MgFe$_{2}$O$_{3}$ (space group C2/c) (gap: HSE06, wavelength: 589, thickness: 500) was studied in r2SCAN+U with independent particles and HSE06's gap, where its polarization anisotropy of the absorption onset equals 0.11 eV, its absorption coefficient at 589 nm equals 0.00 per μm, its theoretical maximum solar cell efficiency for a film 500 nm thick equals 1.2 % and its independent-particle electronic dielectric constant equals 4.15. Within r2SCANh, In$_{6}$Ga$_{7}$SbP$_{14}$ (space group R3) is found to have a mean atomic volume of 23.1 Å³/atom. CaHgO$_{2}$ (space group R$\bar{3}$m) was studied in an optimally tuned hybrid with spin-orbit coupling, where its calculated VBM–CBM gap equals 4.46 eV. The (001) surface of BaBi2O4 (space group C2/m) was studied in r2SCAN+U, where its γ$_{surf}$ equals 0.06 J/m2.